Computed values

1. one Cl atom replacing one O atom in amorphous In-Ga-Zn oxide (In:Ga:Zn atomic ratio 1:1:2), O site with Ga–O = 1.90 Å, Zn–O = 2.08, 2.25 Å and In–O = 2.09 Å before defect formation: HISS (remark: a learned potential made the glass; not checked against measurements; one site in one model; a lower form exists; includes a lasting rearrangement of the glass) Fermi level, counted upwards from the conduction band minimum, at which the ion takes two electrons and parts into a neutral O vacancy and a distant ion (charge +1) -0.39 eV
2. MgF2 surface with (110) orientation, ligand transfer F* + Ga(NMe2)3 → NMe2* + GaF(NMe2)2, which hands NMe2 to a top Mg atom (originally bonded to 5 F), 1.58 nm² surface cell: RPBE//r²SCAN+rVV10 (remark: r2SCAN+rVV10 missed its lab check on barriers; a higher saddle may lie on the way; a lower path may exist) reaction barrier with respect to the adsorbed reactant 1.54 eV, energy of the TS referenced to the separated reactants 1.61 eV, barrier for the reverse step, starting from the adsorbed products 0.09 eV, overall barrier including desorption (largest rise from any state to a later one) 2.02 eV
3. the reaction NiN* → Ni* + N* on Al-terminated Ni2Al3(10-11): rev-vdW-DF2 (remark: the saddle has no imaginary mode on a rigid slab; the saddle is mainly another motion than the bond's breaking) nickel-nitrogen distance in the activated complex (bond being broken) 1.86 Å, transition-state net Bader charge of the adsorbate -2.55 e, zero-point energy correction to the forward activation energy -0.01 eV
4. amorphous In-Zn-O with In:Zn = 1:5, O atom (bonded to 4 Zn; 3.44 Å from the defect) at interstitial H (charge -1; as a hydroxyl; nearest metals Zn at 2.5 Å, Zn at 2.5 Å, Zn at 2.6 Å, Zn at 2.7 Å and In at 2.9 Å): r2SCAN meta-GGA (remark: such values missed their lab check; a learned potential made the glass; it may ionize in a larger cell; metals trap two of the electrons, and in HSE06 such forms are almost never as stable as charge +1; includes a lasting rearrangement of the glass; the sign means little, as η is near 1) ¹⁷O quadrupolar coupling constant C_Q 2.03 MHz, asymmetry parameter η of the electric field gradient tensor 1
5. free-standing (111) slab of polar orthorhombic (Pca21) ZrO2 with 6 cation layers, c as the polar axis, 1×2 supercell of area 92 Å², positive and negative faces capped with 2 OH⁻ and 2 H⁺ respectively, 1 Zr replaced by Si in the cation layer nearest the negative face: one-shot HSE06 on r²SCAN+rVV10 orbitals and geometries (remark: the same calculation in r2SCAN+rVV10 missed its lab check) energy change on moving Si from the middle of the film to this site (negative if favorable) -1.517 eV per Si
6. amorphous phase of In-Ga-Zn-O with 2:1:1 cation stoichiometry, Ga atom (bonded to 5 O at 1.82 to 2.31 Å), quenched structure 8, no defects: r²SCAN with semicore states (remark: such values missed their lab check; a learned potential made the glass) ⁷¹Ga NMR quadrupolar coupling parameter C_Q -22.9 MHz
7. β-Ga2O3 (C2/m), Li on Ga's site next to a vacancy of O, charge +2, spin 1, on the Ga site with 4 O at a mean 1.84 Å and the O site with 3 Ga at a mean 1.91 Å, about Cs symmetry: r²SCAN on HSE06 geometries integrated spin density summed over all Ga sites -0.05 electrons, integrated spin density summed over all Li sites -0.01 electrons, integrated spin density summed over all O sites 2.06 electrons
8. α-cristobalite SiO2(101) with 4.9 single silanols per nm², band of the O-H stretch of weakly hydrogen-bonded OH bonded to Si (the higher in wavenumber of 2 such; 2 modes per cell) at the reacting site before the step O-H* + Hf(OEt)4 → O-Hf(OEt)3* + EtOH, 1.6 nm² cell: r²SCAN+rVV10 (remark: such values missed their lab check in r2SCAN+rVV10; rough for a hydrogen-bonded group) anharmonic wavenumber ν̃_anh (Morse approximation) 3582 1/cm
9. amorphous Ga-Zn-O with Ga:Zn = 1:1, O atom (bonded to 3 Ga; 2.50 Å from the defect) at interstitial H (charge -1; as H on metal; nearest metals Zn at 1.6 Å, Ga at 2.1 Å, Ga at 2.4 Å, Zn at 3.0 Å and Zn at 3.1 Å): r2SCAN meta-GGA (remark: such values missed their lab check; a learned potential made the glass; usually not the lowest form at this charge) ¹⁷O quadrupolar coupling constant C_Q 5.95 MHz, asymmetry parameter η of the electric field gradient tensor 0.14
10. the reaction (CH3)3CNH* → CH3C(CH3)NH* + CH3* on Hf/N-terminated HfN(100): optB88-vdW//rev-vdW-DF2 (remark: the same calculation in rev-vdW-DF2 missed its lab check) intrinsic activation energy of the surface step, from the adsorbed reactant 1.35 eV
11. Cr_Al at the Σ3 (111)[1-10] STGB in CsCl-type RhAl, one impurity atom per 0.61 nm²: GGA-PBEsol (remark: not checked against measurements; the fracture surfaces are metastable) Rice-Wang embrittlement energy per solute atom, signed negative for embrittlers and positive for cohesion enhancers, solute at its lowest-energy site on either fracture surface -0.40 eV
12. N2H4 on Ir(211) with 1.6 preadsorbed MeCp ligands per nm², surface cell area 1.82 nm²: rev-vdW-DF2 shortest N–Ir bond length between adsorbate and surface 2.15 Å, max. N-H bond length (adsorbate) 1.05 Å, d(N–N) in the adsorbate 1.47 Å
13. amorphous-phase GeSe2, reaction Ge-Se + HCl → Ge-Cl + H-Se of one molecule with one Ge-Se bond, single typical site: bond length 2.35 Å, Ge under attack with 4 Se neighbors, departing Se with 2 Ge neighbors and a bond angle of 107°: r²SCAN+rVV10 (remark: a learned potential made the glass; the highest of 2 saddles) zero-point energy correction to the transition-state energy relative to the free gas and the empty glass 0.00 eV
14. cubic Y2O3 (Ia-3, #206), hafnium dopant on an yttrium site adjacent to an oxygen vacancy defect (Hf_Y–Vac_O), charge 0, spin 1/2, on the Y site with 6 O at a mean 2.28 Å, about C1 symmetry, nucleus: Y with 5 O at 2.27 to 2.34 Å, 3.92 Å from the atom with the most spin: PBEsol on HSE06 geometries (remark: hardly checked against measurements for such a metal; the orbital term is left out, and may be large; the isotropic part lacks core polarization) A_iso(⁸⁹Y) -61.8 MHz, ⁸⁹Y dipolar hyperfine coupling constant T (A∥ = A_iso + 2T) -2.94 MHz
15. adsorbate-free Cu(100), band of the symmetric C-H stretch of CH3 bonded to Si (3 modes per cell) at the reacting site after the step SiMe3(NMe2) → SiMe3* + NMe2*, cell area 1.0 nm²: GGA-PBEsol (remark: such values missed their lab check in r2SCAN+rVV10; the product may have lower forms) harmonic freq. (intensity-weighted avg.) 2910 1/cm
16. gas-phase oxidative addition Pt(acac)2 + N2H4 → Pt(acac)2(NH2)2, acac: acetylacetonate: ωB97M-V//ωB97X-D3(BJ) (remark: this method missed its lab check on activation energies; spin-contaminated) activation enthalpy at 298 K relative to the separated reactants on the singlet surface 240.3 kJ mol⁻¹